r2SCAN + spin-orbit coupling predicts that trigonal K2SnAs2O6 (No. 164) has a valence spin splitting of 0.00 meV, a valence spin splitting coefficient α of 0.00 eV Å, a conduction spin splitting of 0.00 meV and a conduction spin splitting coefficient α of 0.00 eV Å.
r2SCAN + spin-orbit coupling predicts that FrY2F7 (Cmmm) has a valence spin splitting of 0.00 meV, a valence spin splitting coefficient α of 0.00 eV Å, a conduction spin splitting of 0.00 meV and a conduction spin splitting coefficient α of 0.00 eV Å.
r2SCAN + spin-orbit coupling predicts that Al3O3N (R-3m) has a valence spin splitting of 0.00 meV, a valence spin splitting coefficient α of 0.00 eV Å, a conduction spin splitting of 0.00 meV and a conduction spin splitting coefficient α of 0.00 eV Å.
r2SCAN + spin-orbit coupling predicts that C13H15O4P (P21) has a valence spin splitting of 0.00 meV and a conduction spin splitting of 0.00 meV.
r2SCAN + spin-orbit coupling predicts that CaZnSi2O6 clinopyroxene has a valence spin splitting of 0.00 meV, a valence spin splitting coefficient α of 0.00 eV Å, a conduction spin splitting of 0.00 meV and a conduction spin splitting coefficient α of 0.00 eV Å.
r2SCAN + spin-orbit coupling gives α′H-Ca2SiO4 a valence spin splitting of 0.00 meV, a valence spin splitting coefficient α of 0.00 eV Å, a conduction spin splitting of 0.00 meV and a conduction spin splitting coefficient α of 0.00 eV Å.
r2SCAN + spin-orbit coupling predicts that cubic Fr3AlF6 (No. 225) has a valence spin splitting of 0.00 meV, a valence spin splitting coefficient α of 0.00 eV Å, a conduction spin splitting of 0.00 meV and a conduction spin splitting coefficient α of 0.00 eV Å.
r2SCAN + spin-orbit coupling gives Ag2PdCl6 (Pnnm) a valence spin splitting of 0.00 meV, a valence spin splitting coefficient α of 0.00 eV Å, a conduction spin splitting of 0.00 meV and a conduction spin splitting coefficient α of 0.00 eV Å.
r2SCAN + spin-orbit coupling predicts that monoclinic RbSrAsS4 (No. 11) has a valence spin splitting of 0.00 meV, a valence spin splitting coefficient α of 0.00 eV Å, a conduction spin splitting of 0.00 meV and a conduction spin splitting coefficient α of 0.00 eV Å.
r2SCAN + spin-orbit coupling predicts that RbGaH3 (Imm2) has a valence spin splitting of 0.00 meV and a conduction spin splitting of 0.00 meV.
r2SCAN + spin-orbit coupling gives trigonal K2NaRhH6 (No. 164) a valence spin splitting of 0.00 meV, a valence spin splitting coefficient α of 0.00 eV Å, a conduction spin splitting of 0.00 meV and a conduction spin splitting coefficient α of 0.00 eV Å.
r2SCAN + spin-orbit coupling predicts that cubic GeF3 (No. 225) has a valence spin splitting of 0.00 meV, a valence spin splitting coefficient α of 0.00 eV Å, a conduction spin splitting of 0.00 meV and a conduction spin splitting coefficient α of 0.00 eV Å.